Simulation summary

A Fe-for-Sc substitution (Fe_Sc) in cubic Sc2O3 (Ia-3) (on the 8a site with 6 O neighbours at a mean 2.12 Å) was studied in r2SCAN with HSE06 band edges (remark: a charge may not be stable; this method missed its lab check), where its lowest stable charge equals -2 e.
Within DD-RSH-CAM, Ta in an interstitial position (Ta_i) in ordered Hf0.5Zr0.5O2 (P-1) (an ordered alloy) (remark: a lower state may be missing; this method missed its lab check) is found to have a lowest stable charge of -1 e.
A Sb-for-Al substitution (Sb_Al) in cubic ordered Ga0.25Al0.75P (P-43m) (an ordered alloy) was studied in DD-RSH-CAM (remark: a charge may not be stable), where its lowest stable charge equals -1 e.
Within r2SCAN with HSE06 band edges, interstitial F in ZrSiO4 (I41/amd) (remark: a lower state may be missing; a further charge may be stable) is found to have a lowest stable charge of -1 e.
Within r2SCAN with HSE06 band edges, a Se-for-F substitution (Se_F) in rutile MgF2 (P42/mnm) (remark: a further charge may be stable; this method missed its lab check) is found to have a lowest stable charge of -1 e.
A Ni-for-Mo substitution (Ni_Mo) in 2H-MoTe2 was studied in r2SCAN+rVV10 with HSE06 band edges (remark: a further charge may be stable; this method missed its lab check), where its lowest stable charge equals -1 e.
Re on Zn's site in MgZn3Se4 (P-43m) (an ordered alloy) was studied in r2SCAN with HSE06 band edges (remark: a further charge may be stable), where its lowest stable charge equals -1 e.
Within r2SCAN with HSE06 band edges, a Cr-for-Ga substitution (Cr_Ga) in luzonite Ga0.75Al0.25As (an ordered alloy) (remark: a charge may not be stable; this method missed its lab check) is found to have a lowest stable charge of -2 e.
Interstitial Pt in cubic La2O3 (Ia-3) was studied in DD-RSH-CAM (remark: a lower state may be missing; the guest may have taken a host atom's site; a further charge may be stable; this method missed its lab check), where its lowest stable charge equals -2 e.
Within HSE06, a Ta-for-Zn substitution (Ta_Zn) in cubic ordered ZnSe0.25S0.75 (P-43m) (an ordered alloy) (remark: a charge may not be stable) is found to have a lowest stable charge of -1 e.
A substitutional Bi impurity at the Al site in InAlP2 (P-4m2, tetragonal) was studied in DD-RSH-CAM (remark: a charge may not be stable), where its lowest stable charge equals -1 e.